Simulation summary

1. rhombohedral dibismuth triselenide (space group R3̄m, rhombohedral), Zn atom occupying a Bi lattice site: HSE06 + a hydrogenic model with r2SCAN's band mass (remark: spin-orbit coupling matters here, and is left out; this method missed its lab check) transition level ε(0/−) measured from the VBM 0.00 eV, transition level ε(0/−) measured down from the CBM 0.84 eV
2. diffusion of the pair of substitutional S and a vacancy on Al sites along the coincidence interface of Al3Sc(111) with N-terminated wurtzite AlN(000-1), matched at 4:13 surface cells, rotated by 13.9°, AlN strained by 3.2% and 3.2%: RPBE (remark: the same calculation in r2SCAN missed its lab check; an idealized interface) migration energy along [101̄] 1.82 eV, migration energy along [1̄21̄] 1.82 eV, lowest activation energy for migration along the boundary minus that in the bulk 0.59 eV, migration barrier in the easiest direction minus the bulk's, plus the segregation energy -1.49 eV
3. wurtzite zinc monoxide (space group P6₃mc, hexagonal), Tc atom occupying a Zn lattice site, charge +3, spin 1, about C3v symmetry, nucleus: Zn with 4 O at 1.90 to 2.24 Å, 3.11 Å from the atom with the most spin, mean of 3 alike: HSE (remark: the isotropic part lacks core polarization) isotropic hyperfine coupling constant of ⁶⁷Zn 6.79 MHz, b(⁶⁷Zn) (hyperfine convention A∥ = a + 2b) 0.37 MHz
4. amorphous Ta₅₀Si₂₀N₃₀ with one added Zr atom, seeded in the largest open-volume sites and relaxed, site-averaged: r²SCAN (remark: a learned potential made the glass) Zr Bader charge at the local minimum 1.62 e, Bader atomic volume of Zr in the relaxed resting position 12.8 Å^3, magnetic moment of Zr at rest 0 μ_B, separation of the zirconium atom from its closest neighbor in the relaxed state 2.15 angstrom
5. adsorbate-free Al(111), C atom (in C11H10Co2O5; bonded to 2 C and 2 Co) of the adsorbed product of the step CCTBA → CO* + C11H10Co2O5* (CCTBA dissociates at its Co-C bond), surface concentration Γ = 0.91 nm⁻²: RPBE ΔSCF on r2SCAN+rVV10 geometries (remark: its lab check passed, but had no case like this; the product may have lower forms; a charge-transfer final state, so the main line may lie higher) binding energy of the C 1s photoemission line (zero at the Fermi level, calibrated using one measured line) 284.26 eV
6. Ti substituting for Si at the symmetric Σ3 [11̄0] tilt grain boundary with (112) boundary plane in fluorite CoSi₂, Γ = 1/1.04 atoms/nm²: RPBE (remark: not checked against measurements) solute binding energy at the most stable site relative to a substitutional site in bulk CoSi₂, negative if bound -0.61 eV
7. (101) surface of α-cristobalite SiO₂ with a single-silanol density of 4.9 nm⁻², surface O atom (bonded to H and Si, and to Ga of the adsorbate; 0.1 Å above the adsorbate-free surface's top heavy atom) beside intact adsorbed GaMe2(OiPr), surface concentration Γ = 0.61 nm⁻²: PBEsol ΔSCF on r2SCAN+rVV10 geometries (remark: its lab check passed, but had no case like this) binding energy Eb of the oxygen 1s level with respect to the vacuum level of the surface without adsorbates (calibrated to one measured line) 539.35 eV, XPS chemical shift of O 1s from the substrate component 1.41 eV
8. Ti adatom on the Si-terminated C49 TiSi₂(110) surface, topmost atoms moved to the most favorable positions found, as-cut periodicity retained: RPBE (remark: the same calculation in r2SCAN missed its lab check on pure metals' adatoms; its lowest form is Si vacancy plus Ti on Si's site plus 2 × Si adatom; a lower form of the defect may exist; uses lower magnetic states in which it wasn't relaxed; another, rearranged cut of this plane is lower; this form of the face wouldn't be stable in equilibrium) migration energy along [001] 1.43 eV, Q∥ (E_f + Em) for diffusion parallel to [001], stoichiometric crystal at 300 °C 2.06 eV, saddle-point energy Esp for jumps parallel to [001], measured from the unreconstructed defect 1.17 eV
9. (Te_S–V_S) pair, both in one S plane, in free-standing trigonal-prismatic (2H) monolayer WS₂: HSE (remark: such sites, shapes and spins missed their lab check) N_↑ − N_↓ (q = 0) 0.0 μ_B, d(Te–W) to the nearest neighbour at q = 0 2.70 angstrom, Bader charge of the Te atom in charge state 0 -0.21 e, N_↑ − N_↓ (q = -1) 1 μ_B, d(Te–W) to the nearest neighbour at q = -1 2.71 angstrom, Bader charge of the Te atom in charge state -1 -0.26 e
10. bilayer of GaSe-type GaInS2 (S-In-Ga-S from the bottom) on PtSe2 sliding from AbC AccA to AbC BaaB stacking, stacking listed bottom to top, anions in uppercase, layers strained to a common in-plane lattice constant: optB86b-vdW (remark: not checked against measurements) lattice parameter 3.717 angstrom, change in electrostatic potential difference across the slab (vacuum above minus vacuum below) -76.1 mV, half the magnitude of the change in 2D out-of-plane polarization on switching 0.337 pC/m
11. amorphous phase of In-Ga-Zn-O with 1:2:1 cation stoichiometry, O atom (neighbours Ga at 1.85 Å (which has 4 O), Ga at 1.87 Å (5 O), Zn at 2.00 Å (4 O), Ga at 2.14 Å (5 O)), pristine, quenched model 7, 1 eV broadening, energies calibrated against the measured ZnO peak: r2SCAN with a full core hole (remark: not checked against measurements; a learned potential made the glass) absolute height of the 1st of 3 peaks in the oxygen K-edge absorption spectrum 1.13 Mb, absolute height of the 2nd of 3 peaks in the oxygen K-edge absorption spectrum 1.04 Mb, photoabsorption cross-section σ at the 3rd of 3 O K-edge peaks 0.49 Mb
12. bixbyite Y₂O₃(111) hydroxylated to 3.1 bridging OH groups per nm², band of the Mo-Cl stretch of Cl bonded to Mo (mixed with the skeletal bend at Mo bonded to Cl and three O; one mode per cell) at the reacting site after the step O-H* + MoO2Cl2 → O-MoO2Cl* + HCl, lateral cell size 1.9 nm²: rev-vdW-DF2 (remark: not checked against measurements; the product may have lower forms) IR intensity per cell with the field normal to the surface 64 km/mol
13. Si0.5Ge0.5(100)-(2×1), with one Cl on each dimer atom, etch step (*Si)GeCl3 + Cl(g) → *Si• + GeCl4(g) (Cl• breaking the last Ge-Si back bond, from the Ge side; once the site has reacted with 2 Cl2), at a site where one Ge atom starts bonded to Cl at 2.17, Cl at 2.17, Cl at 2.17, Si at 2.52 Å, 1.22 nm² cell: RPBE//r2SCAN+rVV10 (remark: not checked against measurements; includes the strain of a crowded layer; its electronic state is in doubt; one random arrangement of the alloy) reaction energy of the product desorption step -0.20 eV
14. insertion reaction NiCl₂ + SiCl₂ → Ni(SiCl₃)Cl in the gas phase: r2SCAN-D4//ωB97X-D3(BJ) (remark: the same calculation in ωB97M-V missed its lab check on transition metals' reaction enthalpies; an atom bridges the metal and another atom in the product) heat of reaction ΔH at 298 K -168.0 kJ mol⁻¹
15. silicon carbodiimide nitride (space group Aea2, orthorhombic), Bi atom occupying a C lattice site: r2SCAN with HSE06 band edges + a polaron self-interaction correction (remark: spin-orbit coupling matters here, and is left out; the host's gap may be too narrow; this method missed its lab check) transition level ε(0/−) measured from the VBM 2.55 eV, transition level ε(0/−) measured down from the CBM 3.22 eV
16. Ga-Zn-O in the amorphous phase (Ga:Zn at. ratio 2:1), Ga atom (with a share of the trapped electrons; neighbours O at 1.89, 1.89 and 1.92 Å; nearest metal Ga at 2.51 Å; 1.46 Å from the defect) at an O vacancy (charge 0; the missing O was bonded to 2 Ga and 1 Zn; nearest metals Ga at 1.5 Å, Ga at 1.6 Å, Zn at 3.3 Å, Ga at 3.3 Å and Ga at 3.5 Å): r²SCAN (remark: such values missed their lab check; a learned potential made the glass) ⁷¹Ga C_Q -19.3 MHz, EFG asymmetry parameter η 0.74
17. β-Ga₂O₃ (010) surface without adsorbates, C atom (in CH3; bonded to 3 H, and to Ga of the surface) of reacted AlMe3 (split into C2H6Al (on Ga and O) and CH3 (on Ga)), surface concentration Γ = 0.73 nm⁻²: r2SCAN+rVV10 (remark: the surface is metastable, as it has a lower form; other products may be lower) carbon–hydrogen bond length 1.09 angstrom, C–Ga(surf) bond length 1.95 angstrom, z − z(top heavy atom of the adsorbate-free surface) 1.8 angstrom
18. In-Zn-O in the amorphous phase (In:Zn at. ratio 5:1), O atom (bonded to 4 In; 3.71 Å from the defect) at an O vacancy (charge 0; the missing O was bonded to 2 In and 1 Zn; nearest metals In at 1.2 Å, In at 2.1 Å, Zn at 2.2 Å, Zn at 3.1 Å and In at 3.4 Å): r²SCAN (remark: such values missed their lab check; a learned potential made the glass) ¹⁷O C_Q 3.56 MHz, EFG asymmetry parameter η 0.26
19. substrate-free Hf₀.₅Zr₀.₅O₂ film 6 cation layers thick, cut parallel to the (1̄11) plane of the monoclinic P21/c crystal, layer-ordered Hf/Zr, no adsorbates, 1 Zn on Hf sites with 1 O vacancy per 44 Å² cell, dopants in the middle layers: one-shot HSE06 on r2SCAN+rVV10 orbitals and geometries (remark: not checked against measurements) ΔE_sol for host + wurtzite ZnO → doped host + monoclinic HfO₂ 2.048 eV per Zn
20. amorphous phase of In-Ga-Zn-O with 4:1:1 cation stoichiometry, O atom (bonded to 1 In, 1 Ga and 1 Zn at 1.82 to 2.23 Å), defect-free quenched configuration #7: r2SCAN with semicore states (remark: such values missed their lab check; a learned potential made the glass) ¹⁷O C_Q 5.95 MHz
21. 1L-SnSe₂ on polar 1L-In₂Te₃ (α-In₂Se₃ type), (2×2)/(√3×√3)R30° supercell, polar layer strained to match, polarization pointing away from SnSe₂ on its octahedral side: rev-vdW-DF2 with spin-orbit coupling (remark: not checked against measurements) ΔEv (SnSe₂ edge minus polar-layer edge) -0.297 eV, EV − E_vac for SnSe₂ (E_vac taken beneath the polar layer) -5.171 eV, conduction band offset ΔEc (SnSe₂ minus polar layer) -0.149 eV, EC of SnSe₂ relative to E_vac on the polar-layer side of the stack -4.562 eV
22. zircon-type ZrSiO₄, Sn atom occupying a Si lattice site: r²SCAN (remark: this charge state isn't settled) Sn–O nearest-neighbour bond length for charge -2 2.05 angstrom, displacement of Sn from the lattice site in charge state -2 0.65 angstrom
23. CH₃* → CH₂* + H* reaction on CH₃-precovered (7.7 CH₃/nm²) CoAl(110) with Al/Co termination, simulation cell of 0.91 nm² in the surface plane: r2SCAN+rVV10//rev-vdW-DF2 (remark: the same calculation in rev-vdW-DF2 missed its lab check on clean surfaces' barriers; the energy of spin polarization is rev-vdW-DF2's; the slab's lower magnetic state isn't used) reverse activation energy relative to the separately adsorbed products 0.39 eV, TS energy shift, covered minus clean surface, gas-referenced 1.08 eV
24. gas-phase dissociative ionization e⁻ + SbCl3(SMe2) → SbCl3 + Me2S⁺ + 2 e⁻: ωB97M-V//ωB97X-D3(BJ) (remark: not checked against measurements) thermochemical threshold at 0 K 8.97 eV